Calculated properties

In vacancy with added H near the amorphous HfO₂/amorphous In₃GaZn₂O₈ interface (3.2 Å into the amorphous In3GaZn2O8 from interface 1) was studied in r²SCAN (remark: one site in one model; includes a wider rearrangement of the stack; not checked against measurements), where its binding energy (positive if bound) relative to interstitial H 6.3 Å into the amorphous In3GaZn2O8 (Fermi level at the VBM of amorphous In3GaZn2O8) equals 0.37 eV.